Q: What does DD-r²SCANH with spin-orbit coupling give for Cd$_{2}$InGaGe$_{2}$N$_{6}$ in #122?
A: The offset of the lowest direct gap above the band gap computed with DD-r²SCANH is 0.00 eV.

Q: What does DD-r²SCANH with spin-orbit coupling give for CuZnSiP5 in I-4?
A: The offset of the lowest direct gap above the band gap computed with DD-r²SCANH is 0.03 eV.